First-principles data

| Compound | Symmetry | Case | Theory | Remark | Result |
|---|---|---|---|---|---|
| Nb6 Pt1 W1 (100) surface | I4/mmm | t_film = 6.9 Å | HSE06 | doubtful: it includes the strain energy of another functional's geometry | surface energy σ 2.61 J m⁻² |
| Cu2ZnSnS4 | I-4 | Pd substituting for Cu (site 2 of 2), 1 in 8 | SG4 | - | calculated E_gap (HOMO-LUMO) 0.000 eV |
| Ba5RhAu2 | Pbam | (010) surface, 13.4 Å film | HSE06 | doubtful: it includes the strain energy of another functional's geometry | surface energy σ 0.20 J m⁻² |
| ordered BeHg₀.₅Zn₀.₅Se₂ | Cm | - | HSE06 | - | calculated minimum direct band gap 2.059 eV |